Computed values

Crystal; Space group; Functional; B_0 [GPa]; measured
cubic perovskite TiPbO3; -; DFT-PBE; 174; TiPbO3 (tetragonal perovskite, P4mm): bulk modulus = 82.4 GPa (298 K, Birch-Murnaghan fit with K0' fixed at 4, high-pressure X-ray diffraction)
RuAsP; No. 31; DFT-PBEsol; 187; -
RuHfSr2O6; No. 12; MACE-MPA-0 (machine-learned potential); 157; -
Fe; No. 225; DFT-PBEsol; 317; Fe (α, bcc, Im-3m): bulk modulus = 173 GPa (single crystal, 298 K, derived from measured single-crystal elastic constants)
Al6Sb5Bi; P-4m2; DFT-PBE; 48; -
ordered In0.25Sc0.5Al0.25N; No. 10; DFT (r2SCAN); 216; -
HgCdSe2; P3m1; DFT (r2SCAN); 51; -
Ni3Co2Fe; No. 12; PET-OMat-S (machine-learned potential); 191; -
PtFe2Mn; No. 156; SevenNet-0 (machine-learned potential); 148; -
NbScO4; No. 4; MACE-MPA-0 (machine-learned potential); 192; -
B4NP3; No. 25; GFN1-xTB (tight binding); 189; -
NbTi5C3N3; No. 156; MACE-MPA-0 (machine-learned potential); 281; -